Q: What does r²SCAN+SOC give for the (010) surface of TiTaMo$_{3}$ intermetallic [Fmm2] (6.8 Å film) (remark: doubtful: it includes the strain energy of another functional's geometry)?
A: The E$_{surf}$ is 2.72 J m-2.

Task: estimate the HSE06 result for a neutral $\mathrm{Se_{Pd}}$ center (site 2 of 3) in Pd$_{3}$AgSe$_{6}$ (palladium silver selenide) [R3] (40-atom cell).
Answer: D(E) averaged from about 0.4 eV below to about 0.4 eV above E$_{F}$ 0.355 states/eV per atom

Q: What does optPBE-vdW give for the (101) surface of CaPd4Sn2 [I4/mcm] (14.5 Å film)?
A: The D(E) averaged from about 0.2 eV below to about 0.2 eV above E$_{F}$ is 0.415 states/eV per atom.

Task: estimate the PBEsol result for a $\mathrm{Au_{Pt}}$ center in TiCo$_{2}$Pt intermetallic [P4/mmm] (12.5% Au).
Answer: D(E) averaged from about 0.4 eV below to about 0.4 eV above E$_{F}$ 0.975 states/eV per atom, spin polarization near the Fermi level -37.37 %, total spin moment m$_{s}$ of the cell 11.18 μ_B and maximum local spin moment 0.892 μ_B

Q: What does r²SCAN+SOC give for a neutral $\mathrm{V_{Ir}}$ center (14-fold site) in Mg$_{2}$Ta$_{2}$Ir$_{3}$ intermetallic [R$\bar{3}$m] (28-atom cell, from the pure elements) (remark: doubtful: it includes the strain energy of another functional's geometry)?
A: The defect formation energy is 1.82 eV.

Task: estimate the BEEF-vdW result for the (110) surface of CrRuIrGa intermetallic [F$\bar{4}$3m] (4.2 Å film) (remark: not the ground state; doubtful).
Answer: work function 4.91 eV

Task: estimate the r2SCAN result for the (11$\bar{2}$0) surface of V$_{2}$SnO$_{6}$ (vanadium tin oxide) [P$\bar{3}$1m] (4.9 Å film).
Answer: conduction band minimum below the vacuum level 5.26 eV

Task: estimate the r2SCAN result for ordered Ti$_{2}$TaMo$_{0.5}$W$_{0.5}$Al$_{8}$ [Pm].
Answer: mean W–neighbor distance (12 nearest neighbors) 2.809 Å

Task: estimate the LDA result for a $\mathrm{W_{Cu}}$ center in cupric oxide [P4$_{2}$/mmc] (1 in 16).
Answer: D(E) averaged from about 0.4 eV below to about 0.4 eV above E$_{F}$ 0.637 states/eV per atom

Task: estimate the PBEsol+DMFT result for IrRh$_{2}$Ni$_{5}$ intermetallic [I4/mmm].
Answer: computed band gap E$_{g}$ 0.00 eV

Task: estimate the PBEsol result for MgPd2In [P4/mmm] (remark: doubtful: the cell and its end members may not have kept one structure).
Answer: mixing energy relative to Pd$_{3}$In and Mg$_{3}$In in the Pm$\bar{3}$m structure -330.9 meV per atom

Q: What does PBEsol give for Au$_{3}$Cu$_{2}$In intermetallic [Cmmm]?
A: The min. optical phonon freq. at Γ (imag. as negative) is 28.89 1/cm.

Measurements on bulk La2Se3 (I-43d) find a band gap of 2.3 eV.
Task: estimate the HISS result for the (001) surface of La2Se3 [P21/m] (8.4 Å film).
Answer: computed smallest direct gap 2.034 eV

Task: estimate the PBEsol result for the (110) surface of MnCoPtAl intermetallic [F$\bar{4}$3m] (8.4 Å film).
Answer: work function 4.82 eV

Q: What does HSE06 give for NbCoP (niobium cobalt phosphide) [P$\bar{6}$2m]?
A: The D(E) averaged from about 0.2 eV below to about 0.2 eV above E$_{F}$ is 0.477 states/eV per atom.

Task: estimate the r²SCAN+D4 result for P substituting for Te (next to 1 Cd and 3 Zn) in Cd2Zn2S3Te [P3m1] (1 in 6).
Answer: energy of substitution 0.69 eV

Q: What does TASK give for the (0001) surface of Ni3Ge2 [R-3m] (6.1 Å film)?
A: The work function is 4.46 eV.

Q: What does r²SCAN+SOC give for the (110) surface of YScAgCu intermetallic [P4mm] (11.9 Å film)?
A: The D(E) averaged from about 0.2 eV below to about 0.2 eV above E$_{F}$ is 0.725 states/eV per atom.

Q: What does HSE06+D3(BJ) give for Li$_{2}$HOCl [P4mm]?
A: The computed band gap E$_{g}$ is 7.10 eV.

Task: estimate the LDA result for IrCo$_{3}$Ni$_{4}$ intermetallic [C2/m].
Answer: D(E) averaged from about 0.4 eV below to about 0.4 eV above E$_{F}$ 1.315 states/eV per atom, spin polarization near the Fermi level -45.07 % and maximum local spin moment 1.629 μ_B

Q: What does HISS give for Ti substituting for Zr (site 3 of 4) in HfZr4C2N3 [I4mm] (1 in 20)?
A: The D(E) averaged from about 0.4 eV below to about 0.4 eV above E$_{F}$ is 0.203 states/eV per atom.

Q: What does PBEsol+DMFT give for NaNiO6I [P312]?
A: The largest paramagnetic-state d-shell local moment at long times is 0.024 μ_B and the highest instantaneous on-site magnetic moment of the d electrons is 1.173 μ_B.

Q: What does HSE06 give for the (111) surface of Ti6CSb2 [Fm-3m] (4.8 Å film) (remark: doubtful: it includes the strain energy of another functional's geometry)?
A: The E$_{surf}$ is 1.45 J m-2.

Task: estimate the PET-OMAD-S (machine-learned potential) result for a neutral $\mathrm{V_{Se}}$ center (4-fold site) in CsCu$_{4}$Se$_{3}$ (cesium copper selenide) [P4/mmm] (32-atom cell, from the pure elements).
Answer: defect formation energy 2.40 eV